First-principles data

rhombohedral LiSn3 (R-3m); r2SCAN; mean linear thermal expansion coefficient at 300 K within the full quasi-harmonic approximation (r2SCAN) 12.7 ppm/K; fraction of the positive contribution to thermal expansion canceled by modes with negative Grüneisen parameters at 300 K (r2SCAN) 12 %; (∂P/∂T)_V (high-T limit, r2SCAN) 1.34 MPa/K
orthorhombic Ag3Sn; r2SCAN; mean linear thermal expansion coefficient at 300 K within the full quasi-harmonic approximation (r2SCAN) 30.2 ppm/K; fraction of the positive contribution to thermal expansion canceled by modes with negative Grüneisen parameters at 300 K (r2SCAN) 0.0 %; Young's modulus times the square of the r2SCAN mean linear thermal expansion coefficient at 300 K 41.1 J/(m³ K²) [measured: linear thermal expansion coefficient 21 10⁻⁶/K (298 to 333 K)]